Calculated properties

MgZn7Se8 [F-43m], C-on-Mg substitution, an ordered alloy / r2SCAN meta-GGA / nearest-neighbor C-Se distance (charge state +2): 2.05 Å / Δr(C) from the lattice site, q = +2: 0.00 Å / nearest-neighbor C-Se distance (charge state +1): 1.98 Å / Δr(C) from the lattice site, q = +1: 0.48 Å / nearest-neighbor C-Se distance (charge state 0): 2.23 Å / Δr(C) from the lattice site, q = 0: 0.01 Å